ωB97M-V/SMD//B3LYP-D4 with no outer waters gives aqueous-phase [Bi(HO2)2(H2O)4]+ (roughly octahedral, singlet, ligand bound by 2 O, protonated at O ×2; ligand, in any protonation state: peroxide) a HOMO energy of -9.701 eV, a LUMO energy (may be a diffuse state) of 0.492 eV, a continuum solvation energy of -393.7 kJ/mol and a dipole moment (about the center of mass) of 12.13 D.

r2SCAN+rVV10 predicts that HNEt2 adsorbed on amorphous Al2O3 with 7.2 OH per nm² (coverage 0.90 per nm², intact) (remark: one small patch, and a learned potential made the glass; the surface is metastable, as it has a lower form) has a deformation energy of the surface of 0.66 eV, a deformation energy of the adsorbate of 0.17 eV, an interaction energy of the deformed adsorbate and surface of -2.29 eV and a nonlocal dispersion term of the adsorption energy of -0.42 eV.